RPBE run on Au self-diffusion in bulk fcc Au (remark: the same calculation in r2SCAN missed its lab check) finished: Q (formation + migration) = 0.76 eV
RPBE run on O diffusion along the Σ3 (111)[1-10] symmetric tilt grain boundary in fcc Al (remark: the same calculation in r2SCAN missed its lab check) finished: activation energy for diffusion along [1-10] (including any defect formation energy) = 0.76 eV, activation energy for diffusion along [11-2] (including any defect formation energy) = 0.76 eV, activation energy difference relative to bulk diffusion, along the easiest direction = -0.25 eV, activation energy in the easiest direction minus the bulk value, plus the segregation energy = -0.25 eV
r2SCAN run on C diffusion along the bcc Nb Σ5[001](310) STGB (remark: this method missed its lab check) finished: activation energy for diffusion along [001] (including any defect formation energy) = 1.47 eV, activation energy for diffusion along [1-30] (including any defect formation energy) = 1.47 eV, activation energy difference relative to bulk diffusion, along the easiest direction = 0.07 eV, activation energy in the easiest direction minus the bulk value, plus the segregation energy = -1.00 eV
r2SCAN run on Ni diffusion along the Σ9 (114)[1-10] symmetric tilt grain boundary in bcc W (remark: this method missed its lab check; may depend on the cell's width) finished: activation energy for diffusion along [22-1] (including any defect formation energy) = 4.49 eV, activation energy difference relative to bulk diffusion, along the easiest direction = -3.16 eV, activation energy in the easiest direction minus the bulk value, plus the segregation energy = -4.86 eV
r2SCAN run on Cu self-diffusion along the Σ13 (431)[-111] symmetric tilt grain boundary in fcc Cu (remark: this method missed its lab check) finished: activation energy for diffusion along [-111] (including any defect formation energy) = 1.12 eV, activation energy for diffusion along [2-57] (including any defect formation energy) = 1.12 eV, activation energy difference relative to bulk diffusion, along the easiest direction = -0.84 eV
PBEsol run on Mo self-diffusion along the Σ5 (210)[001] symmetric tilt grain boundary in bcc Mo (remark: the same calculation in r2SCAN missed its lab check; may depend on the cell's width) finished: activation energy for diffusion along [001] (including any defect formation energy) = 0.88 eV, activation energy for diffusion along [1-20] (including any defect formation energy) = 2.24 eV, activation energy difference relative to bulk diffusion, along the easiest direction = -3.34 eV
RPBE run on C diffusion along the coincidence interface of Rh(111) with Si-terminated 3C-SiC(111), matched at 4:3 surface cells, rotated by 30°, SiC strained by 0.7% and 0.7% (remark: the same calculation in r2SCAN missed its lab check; an idealized interface) finished: activation energy for diffusion along [-101] (including any defect formation energy) = 1.31 eV, activation energy for diffusion along [1-21] (including any defect formation energy) = 1.31 eV, activation energy difference relative to bulk diffusion, along the easiest direction = -0.23 eV, activation energy in the easiest direction minus the bulk value, plus the segregation energy = -0.60 eV
RPBE run on carbon grain boundary diffusion in fcc rhodium at the Σ9 (221)[1-10] symmetric tilt GB (remark: the same calculation in r2SCAN missed its lab check) finished: activation energy for diffusion along [1-10] (including any defect formation energy) = 0.46 eV, activation energy for diffusion along [11-4] (including any defect formation energy) = 1.66 eV, activation energy difference relative to bulk diffusion, along the easiest direction = -1.08 eV, activation energy in the easiest direction minus the bulk value, plus the segregation energy = -1.57 eV
PBEsol run on boundary diffusion of Cu in hcp Ru along the (11-23)[1-100] symmetric tilt boundary (remark: the same calculation in r2SCAN missed its lab check) finished: activation energy for diffusion along [1-100] (including any defect formation energy) = 1.89 eV, activation energy for diffusion along [11-2-2] (including any defect formation energy) = 2.69 eV, activation energy difference relative to bulk diffusion, along the easiest direction = -3.13 eV, activation energy in the easiest direction minus the bulk value, plus the segregation energy = -3.80 eV
RPBE run on interfacial diffusion of Mn along the Ti-terminated Cu(111)–TiN(111) coincidence boundary, matched at 4:3 surface cells, rotated by 30°, TiN strained by -2.4% and -2.4% (remark: the same calculation in r2SCAN missed its lab check; an idealized interface) finished: activation energy for diffusion along [-101] (including any defect formation energy) = 1.28 eV, activation energy for diffusion along [1-21] (including any defect formation energy) = 1.28 eV
RPBE run on Al self-diffusion along the coincidence interface of Al(111) with Ti-terminated TiN(111), matched at 13:12 surface cells, rotated by 16.1°, TiN strained by -1.7% and -1.7% (remark: the same calculation in r2SCAN missed its lab check; an idealized interface) finished: activation energy for diffusion along [-101] (including any defect formation energy) = 0.97 eV, activation energy for diffusion along [1-21] (including any defect formation energy) = 0.97 eV, activation energy difference relative to bulk diffusion, along the easiest direction = -0.27 eV
RPBE run on Te diffusion within the Σ5 symmetric tilt grain boundary with (210) boundary plane and [001] tilt axis in fcc Ag (remark: the same calculation in r2SCAN missed its lab check) finished: activation energy for diffusion along [1-20] (including any defect formation energy) = 0.59 eV
r2SCAN run on O diffusion along the coherent interface of Rh(111) with Ru(0001), matched at 1:1 surface cells, rotated by 0°, Ru strained by -0.6% and -0.6% (remark: this method missed its lab check; an idealized interface) finished: activation energy for diffusion along [-101] (including any defect formation energy) = 1.54 eV, activation energy for diffusion along [1-21] (including any defect formation energy) = 1.54 eV, activation energy difference relative to bulk diffusion, along the easiest direction = 0.01 eV, activation energy in the easiest direction minus the bulk value, plus the segregation energy = -0.21 eV
r2SCAN run on Ir self-diffusion along the Σ3 (112)[1-10] symmetric tilt grain boundary in fcc Ir (remark: this method missed its lab check) finished: activation energy for diffusion along [1-10] (including any defect formation energy) = 3.07 eV, activation energy for diffusion along [11-1] (including any defect formation energy) = 2.66 eV, activation energy difference relative to bulk diffusion, along the easiest direction = -1.66 eV
RPBE run on Ir self-diffusion along the coincidence interface of Ir(111) with N-terminated WC-type TaN(0001), matched at 16:13 surface cells, rotated by 13.9°, TaN strained by 2.7% and 2.7% (remark: the same calculation in r2SCAN missed its lab check; an idealized interface) finished: activation energy for diffusion along [-101] (including any defect formation energy) = 2.07 eV, activation energy for diffusion along [1-21] (including any defect formation energy) = 2.07 eV, activation energy difference relative to bulk diffusion, along the easiest direction = -2.00 eV
RPBE run on Cu self-diffusion along the coincidence interface of Cu(111) with Al-terminated wurtzite AlN(0001), matched at 13:9 surface cells, rotated by 13.9°, AlN strained by -2.2% and -2.2% (remark: the same calculation in r2SCAN missed its lab check; an idealized interface) finished: activation energy for diffusion along [-101] (including any defect formation energy) = 1.61 eV, activation energy for diffusion along [1-21] (including any defect formation energy) = 1.61 eV, activation energy difference relative to bulk diffusion, along the easiest direction = -0.09 eV